Simulation summary

Q: What does r2SCAN+SOC give for V6BC3 (space group #38) (on the lattice of Nb6BC3)?
A: The electronic density of states near the Fermi level (within about 0.2 eV) is 0.529 states/eV per atom.

Task: estimate the PBEsol result for YHfRu2 (space group P4/mmm) (-1.2% biaxial strain in the (001) plane).
Answer: electronic density of states near the Fermi level (within about 0.2 eV) 0.413 states/eV per atom and average Fermi velocity 6.831 10⁵ m/s

Task: estimate the PBEsol result for B1 yttrium arsenide.
Answer: electronic density of states near the Fermi level (within about 0.2 eV) 0.117 states/eV per atom, polycrystalline shear modulus in the Voigt-Reuss-Hill approximation 54.34 GPa, VRH-averaged elastic modulus E 133.8 GPa, elastic stiffness coefficient c11 200.3 GPa, elastic stiffness coefficient c12 24.02 GPa and elastic stiffness coefficient c44 38.90 GPa

Q: What does TPSS give for Hf2Ti3N5 (space group R-3m) (+2% biaxial strain in the (0001) plane)?
A: The electronic density of states near the Fermi level (within about 0.2 eV) is 0.402 states/eV per atom.